First-principles data

Calculations on an Al atom (in CH2Al; bonded to C, and to 3 O of the surface) of the adsorbed product of the step O-AlMe2* → O-Al(CH2)* + CH4 (earlier: AlMe3 monomer binds at O-H and loses Me as CH4) on hydroxylated α-Al$_{2}$O$_{3}$ (0001) facet with bridge-bonded OH at a surface concentration of 15.3/nm² (at a coverage of 0.73/nm²) with r2SCAN+rVV10 (remark: the product may have lower forms) yield a bond length d(Al-C) of 1.85 Å, a minimum Al–O bond distance to the substrate of 1.81 Å, a longest adsorbate–surface Al–O bond of 1.91 Å and a Δz above the uppermost heavy atom of the adsorbate-free surface of 1.2 Å.

Calculations on an O atom (bonded to 2 In and 1 Ga; 3.59 Å from the defect) at an O vacancy (charge +2; the missing O was bonded to 1 In and 2 Ga; nearest metals Ga at 1.9 Å, Ga at 2.1 Å, In at 2.1 Å, In at 3.3 Å and Ga at 3.5 Å) in amorphous In-Ga-Zn-O (In:Ga:Zn = 3:2:1) with r2SCAN (remark: such values missed their lab check; a learned potential made the glass; includes a lasting rearrangement of the glass; the sign means little, as η is near 1) yield a ¹⁷O C_Q of 4.06 MHz and an electric field gradient asymmetry parameter of 1.